Calculated properties

r2SCAN-D4/SMD//B3LYP-D4 run on aqueous cleavage of the Si-N bond of Si(NH2)3-NH2 (a cluster model of silicon nitride) by HO2⁻ (keeping its O-O bond), 3 further explicit waters, etchant at 1 mol/L, associative path (remark: this method missed its lab check) finished: Gibbs energy of the reactant complex relative to the separated reactants (25 °C) = 9.9 kJ/mol, Gibbs energy of the first transition state relative to the separated reactants (Si-O forms, 25 °C) = 43.6 kJ/mol, Gibbs energy of the first intermediate relative to the separated reactants (adduct, 25 °C) = 29.2 kJ/mol, Gibbs energy of the second intermediate relative to the separated reactants (adduct, 25 °C) = 2.7 kJ/mol, Gibbs energy of the third intermediate relative to the separated reactants (adduct, 25 °C) = 5.5 kJ/mol, Gibbs energy of the third transition state relative to the separated reactants (Si-N breaks, 25 °C) = 12.2 kJ/mol
ωB97M-V/C-PCM//B3LYP-D4 run on aqueous cleavage of the Si-N bond of Si(NH2)2(OH)-NHSiH3 (a cluster model of silicon nitride) by acetic acid, 3 further explicit waters, etchant at 1 mol/L, associative path (remark: this method missed its lab check) finished: Gibbs energy of the reactant complex relative to the separated reactants (25 °C) = 14.2 kJ/mol, Gibbs energy of the first transition state relative to the separated reactants (Si-O forms, 25 °C) = 53.7 kJ/mol, Gibbs energy of the first intermediate relative to the separated reactants (adduct, 25 °C) = 27.1 kJ/mol, Gibbs energy of the second transition state relative to the separated reactants (H transfer, 25 °C) = 27.8 kJ/mol, Gibbs energy of the second intermediate relative to the separated reactants (adduct, 25 °C) = -0.2 kJ/mol, Gibbs energy of the third intermediate relative to the separated reactants (adduct, 25 °C) = -27.9 kJ/mol
r2SCAN-D4/SMD//B3LYP-D4 run on F⁻-induced scission of the Si-Cl bond of the halogen-etched Si model cluster Si(SiH3)3-Cl in water, 6 further explicit waters, etchant at 1 mol/L, associative path (remark: this method missed its lab check) finished: Gibbs energy of the reactant complex relative to the separated reactants (25 °C) = 17.1 kJ/mol, Gibbs energy of the intermediate relative to the separated reactants (adduct, 25 °C) = -17.1 kJ/mol, Gibbs energy of the product complex relative to the separated reactants (25 °C) = -29.1 kJ/mol
LC-ωPBE-D3(BJ)/SMD//B3LYP-D4 run on aqueous cleavage of the Si-O bond of SiH-O at a corner of the cage Si4O6, whose other corners bear H (a cluster model of hydrogen silsesquioxane) by F⁻, 3 further explicit waters, etchant at 1 mol/L, associative path (remark: this method missed its lab check) finished: Gibbs energy of the reactant complex relative to the separated reactants (25 °C) = 45.1 kJ/mol, Gibbs energy of the intermediate relative to the separated reactants (adduct, 25 °C) = 3.4 kJ/mol, Gibbs energy of the second transition state relative to the separated reactants (Si-O breaks, 25 °C) = 8.9 kJ/mol, Gibbs energy of the product complex relative to the separated reactants (25 °C) = -49.1 kJ/mol
r2SCAN-D4/SMD//B3LYP-D4 run on the aqueous cleavage of the B-N bond of B(OH)2-NHBH2 (a cluster model of boron nitride) by HF with H3O⁺, 3 further explicit waters, etchant at 1 mol/L, its parts already together, associative path (remark: this method missed its lab check) finished: Gibbs energy of the reactant complex relative to the separated reactants (25 °C) = 22.9 kJ/mol, Gibbs energy of the first transition state relative to the separated reactants (B-F forms and H transfer, 25 °C) = 56.9 kJ/mol, Gibbs energy of the first intermediate relative to the separated reactants (adduct, 25 °C) = 32.6 kJ/mol, Gibbs energy of the second intermediate relative to the separated reactants (adduct, 25 °C) = 20.2 kJ/mol, Gibbs energy of the third transition state relative to the separated reactants (H transfer, 25 °C) = 50.4 kJ/mol, Gibbs energy of the third intermediate relative to the separated reactants (adduct, 25 °C) = 38.6 kJ/mol
PBE0-D3(BJ)/SMD//B3LYP-D4 run on Si–O bond cleavage by aqueous HF2⁻ in the low-k organosilicate cluster model Si(CH3)2F-OSiH3, 3 further explicit waters, etchant at 1 mol/L, associative path (remark: this method missed its lab check) finished: Gibbs energy of the reactant complex relative to the separated reactants (25 °C) = 33.4 kJ/mol, Gibbs energy of the first transition state relative to the separated reactants (Si-F forms, 25 °C) = 58.3 kJ/mol, Gibbs energy of the intermediate relative to the separated reactants (adduct, 25 °C) = 54.3 kJ/mol, Gibbs energy of the second transition state relative to the separated reactants (Si-O breaks and H transfer, 25 °C) = 66.6 kJ/mol, Gibbs energy of the product complex relative to the separated reactants (25 °C) = 38.2 kJ/mol
LC-ωPBE-D3(BJ)/SMD//B3LYP-D4 run on Zr–N hydrolysis step in wet etching of surface-oxidized zirconium nitride by pure water (Zr(OH)3-NHZr(OH)3 cluster), 3 further explicit waters, in pure water, hydrolysis (remark: this method missed its lab check; includes the metal's uptake of water; the metal may hold too few waters; forms with a further bridge, which can be much lower, were left out) finished: Gibbs energy of the reactant complex relative to the separated reactants (25 °C) = -133.9 kJ/mol, Gibbs energy of the product complex relative to the separated reactants (25 °C) = -189.2 kJ/mol
PBE0-D3(BJ)/SMD//B3LYP-D4 run on the aqueous cleavage of the Si-O bond of Si(OH)3-OSiH3 (a cluster model of SiO2) by water, 4 further explicit waters, in pure water, associative path (remark: this method missed its lab check) finished: Gibbs energy of the reactant complex relative to the separated reactants (25 °C) = 8.6 kJ/mol, Gibbs energy of the first transition state relative to the separated reactants (Si-O forms and 2 H transfers, 25 °C) = 80.2 kJ/mol, Gibbs energy of the first intermediate relative to the separated reactants (adduct, 25 °C) = 76.5 kJ/mol, Gibbs energy of the second intermediate relative to the separated reactants (adduct, 25 °C) = 76.7 kJ/mol, Gibbs energy of the product complex relative to the separated reactants (25 °C) = 21.2 kJ/mol
LC-ωPBE-D3(BJ)/SMD//B3LYP-D4 run on aqueous Si(OH)3-OSi(OH)3 + NH3 reaction (Si–O cleavage, SiO2 cluster model), 3 further explicit waters, etchant at 1 mol/L, associative path (remark: this method missed its lab check) finished: Gibbs energy of the reactant complex relative to the separated reactants (25 °C) = 11.7 kJ/mol, Gibbs energy of the first transition state relative to the separated reactants (Si-N forms, 25 °C) = 46.5 kJ/mol, Gibbs energy of the intermediate relative to the separated reactants (adduct, 25 °C) = 28.8 kJ/mol, Gibbs energy of the second transition state relative to the separated reactants (Si-O breaks, 25 °C) = 100.0 kJ/mol, Gibbs energy of the product complex relative to the separated reactants (25 °C) = 45.2 kJ/mol
LC-ωPBE-D3(BJ)/SMD//B3LYP-D4 run on HF-assisted water attack on SiH2(SiH3)–Br (molecular model of halogen-etched silicon) with Si–Br bond rupture in aqueous solution, 3 further explicit waters, etchant at 1 mol/L, associative path (remark: this method missed its lab check) finished: Gibbs energy of the reactant complex relative to the separated reactants (25 °C) = 29.4 kJ/mol, Gibbs energy of the intermediate relative to the separated reactants (adduct, 25 °C) = 15.4 kJ/mol, Gibbs energy of the second transition state relative to the separated reactants (Si-Br breaks and 2 H transfers, 25 °C) = 17.3 kJ/mol, Gibbs energy of the product complex relative to the separated reactants (25 °C) = 2.7 kJ/mol
ωB97M-V/SMD//B3LYP-D4 run on cleavage of the Si-O bond in the hydrogen silsesquioxane model cluster SiH(OH)2-OSiH3 by aqueous OH⁻, 3 further explicit waters, etchant at 1 mol/L, associative path (remark: this method missed its lab check) finished: Gibbs energy of the reactant complex relative to the separated reactants (25 °C) = -14.8 kJ/mol, Gibbs energy of the first transition state relative to the separated reactants (Si-O forms, 25 °C) = 36.7 kJ/mol, Gibbs energy of the intermediate relative to the separated reactants (adduct, 25 °C) = 5.5 kJ/mol, Gibbs energy of the second transition state relative to the separated reactants (Si-O breaks, 25 °C) = 16.7 kJ/mol, Gibbs energy of the product complex relative to the separated reactants (25 °C) = -13.0 kJ/mol
r2SCAN-D4/SMD//B3LYP-D4 run on hydrolytic cleavage of the silicon–oxygen bond of the SiO2 model compound Si(OH)3-OSiH3 facilitated by aqueous NH3, 3 further explicit waters, etchant at 1 mol/L, associative path (remark: this method missed its lab check) finished: Gibbs energy of the reactant complex relative to the separated reactants (25 °C) = 0.4 kJ/mol, Gibbs energy of the first transition state relative to the separated reactants (Si-O forms and H transfer, 25 °C) = 46.0 kJ/mol, Gibbs energy of the intermediate relative to the separated reactants (adduct, 25 °C) = 32.8 kJ/mol, Gibbs energy of the second transition state relative to the separated reactants (Si-O breaks, 25 °C) = 53.2 kJ/mol, Gibbs energy of the product complex relative to the separated reactants (25 °C) = 4.2 kJ/mol
LC-ωPBE-D3(BJ)/SMD//B3LYP-D4 run on oxidation of the Ge-H bond in the SiGe cluster model Ge(GeH3)2(SiH3)-H by aqueous peracetic acid, 3 further explicit waters, etchant at 1 mol/L, one-step oxidation (remark: this method missed its lab check) finished: Gibbs energy of the reactant complex relative to the separated reactants (25 °C) = 17.9 kJ/mol, Gibbs energy of the transition state relative to the separated reactants (Ge-O forms, H-O forms, Ge-H breaks and O-O breaks, 25 °C) = 138.8 kJ/mol, Gibbs energy of the product complex relative to the separated reactants (25 °C) = -342.5 kJ/mol
PBE0-D3(BJ)/SMD//B3LYP-D4 run on aqueous oxidation of the Si-Si bond of SiH-Si under the dimer of a nine-atom cage cut from Si(100) and capped with H (a cluster model of silicon) by H2O2, 3 further explicit waters, etchant at 1 mol/L, multistep oxidation (remark: this method missed its lab check) finished: Gibbs energy of the reactant complex relative to the separated reactants (25 °C) = 28.7 kJ/mol, Gibbs energy of the intermediate relative to the separated reactants (with the bond whole, 25 °C) = 91.3 kJ/mol, Gibbs energy of the second transition state relative to the separated reactants (Si-O forms, Si-Si breaks, O-O breaks and 2 H transfers, 25 °C) = 113.8 kJ/mol, Gibbs energy of the product complex relative to the separated reactants (25 °C) = -428.7 kJ/mol
PBE0-D3(BJ)/SMD//B3LYP-D4 run on the aqueous cleavage of the Si-O bond of Si(CH3)2(OH)-OSiH3 (a cluster model of a low-k organosilicate) by H3PO4, 3 further explicit waters, etchant at 1 mol/L, direct path with no adduct (remark: this method missed its lab check) finished: Gibbs energy of the reactant complex relative to the separated reactants (25 °C) = 12.5 kJ/mol, Gibbs energy of the transition state relative to the separated reactants (Si-O forms, Si-O breaks and 2 H transfers, 25 °C) = 93.4 kJ/mol, Gibbs energy of the product complex relative to the separated reactants (25 °C) = 10.7 kJ/mol
ωB97M-V/SMD//B3LYP-D4 run on cleavage by HF2⁻ in water of the Si–N bond of a corner SiF-NH unit in the silicon nitride cage cluster Si4(NH)6 with its remaining corners capped by H, 3 further explicit waters, etchant at 1 mol/L, associative path (remark: this method missed its lab check) finished: Gibbs energy of the reactant complex relative to the separated reactants (25 °C) = 28.2 kJ/mol, Gibbs energy of the first transition state relative to the separated reactants (Si-F forms and H transfer, 25 °C) = 36.0 kJ/mol, Gibbs energy of the first intermediate relative to the separated reactants (adduct, 25 °C) = -27.3 kJ/mol, Gibbs energy of the second intermediate relative to the separated reactants (adduct, 25 °C) = -31.1 kJ/mol, Gibbs energy of the second transition state relative to the separated reactants (Si-N breaks, 25 °C) = -28.4 kJ/mol, Gibbs energy of the product complex relative to the separated reactants (25 °C) = -103.1 kJ/mol
PBE0-D3(BJ)/SMD//B3LYP-D4 run on the aqueous cleavage of the Si-H bond of Si(SiH3)(PH2)(OH)-H (a cluster model of silicon with phosphorus) by water, 3 further explicit waters, in pure water, associative path (remark: this method missed its lab check) finished: Gibbs energy of the reactant complex relative to the separated reactants (25 °C) = 6.8 kJ/mol, Gibbs energy of the intermediate relative to the separated reactants (adduct, 25 °C) = 76.1 kJ/mol, Gibbs energy of the second transition state relative to the separated reactants (Si-H breaks and H transfer, 25 °C) = 86.3 kJ/mol, Gibbs energy of the product complex relative to the separated reactants (25 °C) = -60.1 kJ/mol
DLPNO-CCSD(T)/CBS//B3LYP-D4 plus ωB97M-V/SMD solvation run on aqueous acid attack by H3O⁺ on cluster-modeled SiO2 (Si(OSiH3)(OH)2-OSiH3) with hydrolytic Si-O bond rupture, 3 further explicit waters, etchant at 1 mol/L, associative path (remark: this method missed its lab check; probably too high, as the hydronium must stay beside the bond) finished: Gibbs energy of the reactant complex relative to the separated reactants (25 °C) = 35.2 kJ/mol, Gibbs energy of the first transition state relative to the separated reactants (Si-O forms, 25 °C) = 87.6 kJ/mol, Gibbs energy of the first intermediate relative to the separated reactants (adduct, 25 °C) = 87.1 kJ/mol, Gibbs energy of the second transition state relative to the separated reactants (H transfer, 25 °C) = 93.7 kJ/mol, Gibbs energy of the second intermediate relative to the separated reactants (adduct, 25 °C) = 82.5 kJ/mol, Gibbs energy of the third transition state relative to the separated reactants (Si-O breaks and H transfer, 25 °C) = 93.4 kJ/mol
r2SCAN-D4/SMD//B3LYP-D4 run on aqueous Ga(OH)2(H2O)-AsH2 + H3PO4 reaction (Ga–As cleavage, GaAs cluster model), 3 further explicit waters, etchant at 1 mol/L, a path on which the metal first binds the new group (remark: this method missed its lab check; includes the metal's uptake of water; the metal may hold too few waters) finished: Gibbs energy of the reactant complex relative to the separated reactants (25 °C) = -29.6 kJ/mol, Gibbs energy of the first transition state relative to the separated reactants (Ga-O forms, 25 °C) = -1.4 kJ/mol, Gibbs energy of the first intermediate relative to the separated reactants (with the bond whole and a new group other than water on the metal, 25 °C) = -45.8 kJ/mol, Gibbs energy of the second transition state relative to the separated reactants (2 H transfers, 25 °C) = 13.0 kJ/mol, Gibbs energy of the second intermediate relative to the separated reactants (with the bond whole and a new group other than water on the metal, 25 °C) = -7.1 kJ/mol, Gibbs energy of the product complex relative to the separated reactants (25 °C) = -24.0 kJ/mol
DLPNO-CCSD(T)/CBS//B3LYP-D4 plus ωB97M-V/SMD solvation run on aqueous cleavage of the Si-P bond of SiH2(OH)-PH2 (a cluster model of phosphorus-doped silicon) by water, 3 further explicit waters, in pure water, associative path (remark: this method missed its lab check) finished: Gibbs energy of the reactant complex relative to the separated reactants (25 °C) = 19.4 kJ/mol, Gibbs energy of the first transition state relative to the separated reactants (Si-O forms and 3 H transfers, 25 °C) = 102.1 kJ/mol, Gibbs energy of the intermediate relative to the separated reactants (adduct, 25 °C) = 82.0 kJ/mol, Gibbs energy of the second transition state relative to the separated reactants (Si-P breaks and 3 H transfers, 25 °C) = 107.5 kJ/mol, Gibbs energy of the product complex relative to the separated reactants (25 °C) = -62.0 kJ/mol
ωB97M-V/SMD//B3LYP-D4 run on aqueous cleavage of the In-O bond of In(OH)2(H2O)-OSn(OH)3 (a cluster model of an oxide of In, Ga, Zn or Sn, such as IGZO or ITO) by F⁻, 3 further explicit waters, etchant at 1 mol/L, a path on which the metal first binds the new group (remark: this method missed its lab check; includes the metal's uptake of water; the metal may hold too few waters; forms with a further bridge, which can be much lower, were left out) finished: Gibbs energy of the reactant complex relative to the separated reactants (25 °C) = -83.6 kJ/mol, Gibbs energy of the first transition state relative to the separated reactants (In-F forms, 25 °C) = -57.0 kJ/mol, Gibbs energy of the intermediate relative to the separated reactants (with the bond whole and a new group other than water on the metal, 25 °C) = -98.2 kJ/mol, Gibbs energy of the second transition state relative to the separated reactants (In-O breaks, 25 °C) = -63.6 kJ/mol, Gibbs energy of the product complex relative to the separated reactants (25 °C) = -75.7 kJ/mol
PBE0-D3(BJ)/SMD//B3LYP-D4 run on aqueous Al(OH)F(H2O)-OAl(OH)2(H2O) + HF reaction (Al–O cleavage, Al2O3 cluster model), 3 further explicit waters, etchant at 1 mol/L, a path on which the metal first binds the new group (remark: this method missed its lab check; includes the metal's uptake of water; the metal may hold too few waters; forms with a further bridge, which can be much lower, were left out) finished: Gibbs energy of the reactant complex relative to the separated reactants (25 °C) = -31.9 kJ/mol, Gibbs energy of the first transition state relative to the separated reactants (Al-F forms and H transfer, 25 °C) = 23.3 kJ/mol, Gibbs energy of the intermediate relative to the separated reactants (with the bond whole and a new group other than water on the metal, 25 °C) = -63.4 kJ/mol, Gibbs energy of the second transition state relative to the separated reactants (Al-O breaks, 25 °C) = -16.2 kJ/mol, Gibbs energy of the product complex relative to the separated reactants (25 °C) = -47.6 kJ/mol
LC-ωPBE-D3(BJ)/SMD//B3LYP-D4 run on splitting of the Si–Si bond of the SiGe model cluster SiH2(OH)-Si(SiH3)2GeH3 in water with HF2⁻ as the etching species, 3 further explicit waters, etchant at 1 mol/L, associative path (remark: this method missed its lab check) finished: Gibbs energy of the reactant complex relative to the separated reactants (25 °C) = 24.1 kJ/mol, Gibbs energy of the first intermediate relative to the separated reactants (adduct, 25 °C) = 59.7 kJ/mol, Gibbs energy of the second transition state relative to the separated reactants (Si-F forms, Si-O breaks and H transfer, 25 °C) = 76.0 kJ/mol, Gibbs energy of the second intermediate relative to the separated reactants (adduct, 25 °C) = 22.7 kJ/mol, Gibbs energy of the third transition state relative to the separated reactants (Si-Si breaks and H transfer, 25 °C) = 77.4 kJ/mol, Gibbs energy of the third intermediate relative to the separated reactants (with the bond broken and a new group on the center, 25 °C) = 45.7 kJ/mol
ωB97M-V/C-PCM//B3LYP-D4 run on Zr–O bond cleavage in Zr(OH)2F-OZr(OH)3 (a cluster model of ZrO2) by HF2⁻ in aqueous solution, 3 further explicit waters, etchant at 1 mol/L, a path on which the metal first binds the new group (remark: this method missed its lab check; includes the metal's uptake of water; the metal may hold too few waters; forms with a further bridge, which can be much lower, were left out) finished: Gibbs energy of the reactant complex relative to the separated reactants (25 °C) = -88.0 kJ/mol, Gibbs energy of the first transition state relative to the separated reactants (Zr-F forms, 25 °C) = -84.2 kJ/mol, Gibbs energy of the first intermediate relative to the separated reactants (with the bond whole and a new group other than water on the metal, 25 °C) = -178.4 kJ/mol, Gibbs energy of the second transition state relative to the separated reactants (Zr-F forms, 25 °C) = -127.5 kJ/mol, Gibbs energy of the second intermediate relative to the separated reactants (with the bond whole and a new group other than water on the metal, 25 °C) = -218.2 kJ/mol, Gibbs energy of the third transition state relative to the separated reactants (Zr-O breaks, 25 °C) = -147.8 kJ/mol
DLPNO-CCSD(T)/CBS//B3LYP-D4 plus ωB97M-V/SMD solvation run on Ge-H cleavage reaction between the OH⁻ anion and SiGe in aqueous media (cluster model: Ge(SiH3)(OH)2-H), 3 further explicit waters, etchant at 1 mol/L, associative path (remark: this method missed its lab check) finished: Gibbs energy of the reactant complex relative to the separated reactants (25 °C) = 13.6 kJ/mol, Gibbs energy of the first transition state relative to the separated reactants (Ge-O forms and H transfer, 25 °C) = 35.8 kJ/mol, Gibbs energy of the first intermediate relative to the separated reactants (adduct, 25 °C) = 31.5 kJ/mol, Gibbs energy of the second transition state relative to the separated reactants (Ge-H breaks, 25 °C) = 98.3 kJ/mol, Gibbs energy of the second intermediate relative to the separated reactants (with the bond broken and a new group on the center, 25 °C) = 89.4 kJ/mol, Gibbs energy of the third transition state relative to the separated reactants (H transfer, 25 °C) = 96.3 kJ/mol
ωB97M-V/C-PCM//B3LYP-D4 run on neutral Si–O bond hydrolysis in Si(OSiH3)F2–OSiH3 (SiO2 cluster model) in water, 3 further explicit waters, in pure water, associative path (remark: this method missed its lab check) finished: Gibbs energy of the reactant complex relative to the separated reactants (25 °C) = 26.2 kJ/mol, Gibbs energy of the first transition state relative to the separated reactants (Si-O forms, 25 °C) = 41.9 kJ/mol, Gibbs energy of the first intermediate relative to the separated reactants (adduct, 25 °C) = 32.0 kJ/mol, Gibbs energy of the second intermediate relative to the separated reactants (adduct, 25 °C) = 48.6 kJ/mol, Gibbs energy of the third transition state relative to the separated reactants (H transfer, 25 °C) = 48.2 kJ/mol, Gibbs energy of the third intermediate relative to the separated reactants (adduct, 25 °C) = 44.2 kJ/mol
ωB97M-V/C-PCM//B3LYP-D4 run on the aqueous cleavage of the Si-N bond of SiF3-NHSiH3 (a cluster model of silicon nitride) by H2PO4⁻, 3 further explicit waters, etchant at 1 mol/L, associative path (remark: this method missed its lab check) finished: Gibbs energy of the reactant complex relative to the separated reactants (25 °C) = 18.9 kJ/mol, Gibbs energy of the first transition state relative to the separated reactants (Si-O forms, 25 °C) = 26.5 kJ/mol, Gibbs energy of the first intermediate relative to the separated reactants (adduct, 25 °C) = -26.1 kJ/mol, Gibbs energy of the second transition state relative to the separated reactants (2 H transfers, 25 °C) = 22.5 kJ/mol, Gibbs energy of the second intermediate relative to the separated reactants (adduct, 25 °C) = -16.3 kJ/mol, Gibbs energy of the third transition state relative to the separated reactants (Si-O forms and H transfer, 25 °C) = 5.2 kJ/mol
ωB97M-V/C-PCM//B3LYP-D4 run on In–P bond cleavage in In(OH)2(H2O)-PH2 (a cluster model of InP) by OH⁻ in aqueous solution, 3 further explicit waters, etchant at 1 mol/L, hydrolysis (remark: this method missed its lab check; includes the metal's uptake of water; the metal may hold too few waters) finished: Gibbs energy of the reactant complex relative to the separated reactants (25 °C) = -59.0 kJ/mol, Gibbs energy of the first transition state relative to the separated reactants (In-O forms and In-P breaks, 25 °C) = 68.1 kJ/mol, Gibbs energy of the intermediate relative to the separated reactants (with the bond broken and no new group other than water on the metal, 25 °C) = 44.8 kJ/mol, Gibbs energy of the second transition state relative to the separated reactants (H transfer, 25 °C) = 49.3 kJ/mol, Gibbs energy of the product complex relative to the separated reactants (25 °C) = -19.4 kJ/mol
r2SCAN-D4/SMD//B3LYP-D4 run on aqueous cleavage of the Ge-N bond of Ge(OH)3-NHGeH3 (a cluster model of germanium oxynitride) by OH⁻, 3 further explicit waters, etchant at 1 mol/L, associative path (remark: this method missed its lab check) finished: Gibbs energy of the reactant complex relative to the separated reactants (25 °C) = -5.7 kJ/mol, Gibbs energy of the first transition state relative to the separated reactants (Ge-O forms and H transfer, 25 °C) = 21.8 kJ/mol, Gibbs energy of the first intermediate relative to the separated reactants (adduct, 25 °C) = -8.8 kJ/mol, Gibbs energy of the second transition state relative to the separated reactants (H transfer, 25 °C) = 10.0 kJ/mol, Gibbs energy of the second intermediate relative to the separated reactants (adduct, 25 °C) = -1.3 kJ/mol, Gibbs energy of the third transition state relative to the separated reactants (H transfer, 25 °C) = -0.9 kJ/mol
PBE0-D3(BJ)/SMD//B3LYP-D4 run on Si–O bond cleavage by H2O in the PSG cluster model Si(OH)3-OPO(OH)2 in aqueous solution, 3 further explicit waters, in pure water, associative path (remark: this method missed its lab check) finished: Gibbs energy of the reactant complex relative to the separated reactants (25 °C) = -27.5 kJ/mol, Gibbs energy of the first intermediate relative to the separated reactants (adduct, 25 °C) = 12.9 kJ/mol, Gibbs energy of the second transition state relative to the separated reactants (H transfer, 25 °C) = 22.1 kJ/mol, Gibbs energy of the second intermediate relative to the separated reactants (adduct, 25 °C) = 12.2 kJ/mol, Gibbs energy of the third transition state relative to the separated reactants (Si-O breaks, 25 °C) = 15.1 kJ/mol, Gibbs energy of the product complex relative to the separated reactants (25 °C) = -25.2 kJ/mol
ωB97M-V/SMD//B3LYP-D4 run on Ga–N bond oxidation in Ga(OH)2(H2O)-NH2 (GaN cluster model) by aqueous H2O2, 3 further explicit waters, etchant at 1 mol/L, multistep oxidation (remark: this method missed its lab check; includes the metal's uptake of water; the metal may hold too few waters) finished: Gibbs energy of the reactant complex relative to the separated reactants (25 °C) = 9.3 kJ/mol, Gibbs energy of the first transition state relative to the separated reactants (Ga-O forms and 2 H transfers, 25 °C) = 62.1 kJ/mol, Gibbs energy of the intermediate relative to the separated reactants (with the bond whole and a new group other than water on the metal, 25 °C) = 16.7 kJ/mol, Gibbs energy of the product complex relative to the separated reactants (25 °C) = -71.5 kJ/mol
r2SCAN-D4/SMD//B3LYP-D4 run on Si–O bond cleavage in Si(OSiH3)2(OCH3)-OSiH3 (a cluster model of SiO2) by HF2⁻ in aqueous solution, 3 further explicit waters, etchant at 1 mol/L, associative path (remark: this method missed its lab check) finished: Gibbs energy of the reactant complex relative to the separated reactants (25 °C) = 24.1 kJ/mol, Gibbs energy of the first transition state relative to the separated reactants (Si-F forms, 25 °C) = 51.3 kJ/mol, Gibbs energy of the intermediate relative to the separated reactants (adduct, 25 °C) = 22.3 kJ/mol, Gibbs energy of the second transition state relative to the separated reactants (Si-O breaks and H transfer, 25 °C) = 56.1 kJ/mol, Gibbs energy of the product complex relative to the separated reactants (25 °C) = 8.7 kJ/mol